DFT results

1. zinc-blende gallium monophosphide, Ge_P center, charge -1, atom: P with 4 Ga at 2.34 to 2.37 Å, 3.9 Å from the defect: PBEsol ΔSCF on r2SCAN geometries (remark: such values missed their lab check, which had only other elements; one k-point can split like atoms by about 0.3 eV) P 2p binding energy shift with respect to the pristine bulk -0.32 eV